SrAgI2Br in C2 / DFT (PBEsol) (remark: without LO-TO splitting) / highest phonon wavenumber at q = 0 (without LO–TO splitting) 150 1/cm
LaO2 in C2/m / DFT (r2SCAN) (remark: without LO-TO splitting) / highest phonon wavenumber at q = 0 (without LO–TO splitting) 870 1/cm